Computed values

We ran G0W0 with spin-orbit coupling on KIO3 (Pna21) and found that its calculated E_gap is 5.00 eV. When KIO3 (P1) is measured, the optical gap is 4.02 eV (single crystal, 298 K, optical absorption edge).
We ran hybrid DFT (HSE06) on LiScSe2 (P3m1, #156) and found that its calculated E_gap is 2.39 eV.
When BeThO3 (P2_1/m, #11) is calculated with hybrid DFT (HSE06), the calculated E_gap is 5.78 eV.
We ran HSE06+D3 on GaH2(NH2) (Amm2, #38) and found that its calculated E_g^dir is 4.46 eV, its density is 2.46 g/cc and its formation energy ΔE_cp relative to the most competing phases is 27 meV per atom. When GaH2(NH2) (monoclinic) is measured, the density is 2.361 g/cm³ (106 K, X-ray density).
We ran DFT (r2SCAN) on BaH2SiP4O14 (P-1, #2) and found that its calculated E_gap is 6.67 eV.
We ran PBEsol, from the optical spectrum on RaBaCu4As4 (Cmmm, #65) (wavelength: 633, thickness: 10) and found that its free-carrier plasma energy is 4.28 eV.
When K4CaZnO4 (I222, #23) (temperature: 300) is calculated with Boltzmann equation in PET-MAD (on a structure that the potential relaxed and DFT didn't), the mean free path above which phonons carry half of the heat at 300 K (Boltzmann transport, machine-learned potential) is 2.1 nm.
When monoclinic KClO3 is calculated with r2SCAN+rVV10, the enthalpy of formation is -0.87 eV atom⁻¹. In experiments on it, the formation enthalpy is -93.5 kcal/mol, or -0.8109 eV/atom (monoclinic, 298 K).
We ran DFT (r2SCAN) on MgPt3O4 (C2/m, #12) and found that its current spin polarization P (majority minus minority) is 0.0 %, its plasma frequency maximized over polarization directions is 5.39 eV, its bulk resistivity times mean free path, ρ_0λ is 25.6 10⁻¹⁶ Ω m², its ρ_0λ along the optimal transport axis is 16.2 10⁻¹⁶ Ω m² and its root mean square Fermi velocity is 9.54 10⁵ m/s.
We ran DFT (r2SCAN) on Li2CuSi (F-43m, #216) and found that its atomic volume is 12.2 A^3/atom.
We ran r2SCAN, quasi-harmonic to first order on SmNbO4 (P2_1/c, #14) and found that its direction-averaged linear expansion coefficient α_L(300 K) computed with the r2SCAN functional is 8.3 ppm/°C, its mean linear CTE (300–1000 K, r2SCAN) is 9.4 ppm/°C, its r2SCAN-calculated mean Grüneisen constant at 300 K is 1.39 and its r2SCAN thermal pressure coefficient at 300 K is 3.43 MPa/K.
When Lu2PdPt (Fm-3m) is calculated with linear response in PBEsol, the electron-phonon coupling constant is 0.32.